Simulation summary

Crystal  Symmetry  Theory  Result
Ba4Bi2O  No. 107  a photodiode's simulation (drift-diffusion, with HSE06's gap and carriers and r2SCAN+rVV10's spectrum)  photodetector bandwidth 7.31 GHz; bandwidth-efficiency product (BEP) 7.31 GHz; saturation photocurrent density 748.4 A/cm²; QE (λ = 850 nm) 100 %
Sr7SiN6  No. 60  a photodiode's simulation (drift-diffusion, with HSE06's gap and AMSET on r2SCAN's bands)  photodetector bandwidth 4.14 GHz; bandwidth-efficiency product (BEP) 4.14 GHz; saturation photocurrent density 405.0 A/cm²; QE (λ = 355 nm) 100 %